hydroxylated (101) surface of α-cristobalite SiO₂, 4.9 OH nm⁻², all single silanols, reaction O-AlMe2* → O-Al(CH2)* + CH4 (hydrogen transfer between ligands; following O-H* + AlMe3 → O-AlMe2* + CH4; the grafted Al is bonded to one O and one OH of the surface), 1.63 nm² cell | ωB97M-V//r²SCAN+rVV10 (remark: not checked against measurements; other bonds change too) | ΔE_rxn (separated products) -0.84 eV | reaction energy, final state = products on the surface before desorption -0.99 eV | desorption energy of the gaseous product 0.14 eV
the reaction H2O2* → OOH* + H* on Cu(111) | rev-vdW-DF2 (remark: not checked against measurements) | reaction energy relative to isolated adsorbed species, without coadsorbate interactions -0.10 eV
dissociation of adsorbed CH₂N into adsorbed HCN and H on Ir(111) | r²SCAN+rVV10//rev-vdW-DF2 (remark: not checked against measurements) | reaction energy relative to isolated adsorbed species, without coadsorbate interactions 0.24 eV
hydroxylated tetragonal SrTiO3(001), SrO-ended, with 3.3 OH that bridge two Sr and 3.3 lattice OH per nm², etch step *Sr + *OH + HBr(g) → *Sr-Br + H2O(g) (HBr turning OH into H2O, with its Br going to Sr), 1.21 nm² cell | HSE06-D3(BJ)//r²SCAN+rVV10 (remark: not checked against measurements; the surface is metastable, as it has a lower form) | energy change of reaction, separated reactants to products after desorption -1.45 eV | reaction energy before product desorption, relative to the separated reactants -2.03 eV | product desorption energy 0.57 eV